DFT results

Formula; Symmetry; Functional; Remark; Enthalpy of formation [eV atom⁻¹]
Pt2RuSc3; P4/mmm; r²SCAN; -; -1.15
Al2Ga2As3Sb; C2; SG4; -; -0.23
Zn3CdSe2STe; Cm; HSE06; -; -0.75
AlTaMoC; P-6m2; LAK; doubtful: it includes the strain energy of another functional's geometry; -0.36
PdMgTe; F-43m; HSE06; doubtful: it includes the strain energy of another functional's geometry; -0.89
Ti3S3Se2Te; P3m1; HSE06; doubtful: it includes the strain energy of another functional's geometry; -1.28
IrLa2; Pnnm; r2SCAN+SOC; -; -0.65
Sc2PbZrO6; R3; PBEsol; -; -3.03
In3Ru; P4_2/mnm; PBEsol; -; -0.15
CaSr3K2Rb2As4; Fmm2; MACE-MPA-0+D3(BJ) (machine-learned potential); -; -0.81
ZrTeS4; P2/m; vdW-DF3-opt2; doubtful: it includes the strain energy of another functional's geometry; -0.87
In3Sc2LaTe6; Cm; PBEsol; -; -0.86
CuSr2S3; Immm; PBEsol; -; -1.49
CuBa4LiC2O10; I-42m; PBEsol; -; -2.21
InSeO3F; P21/m; PBEsol; -; -1.44
Zr2InMg; P4/mmm; r²SCAN; -; -0.18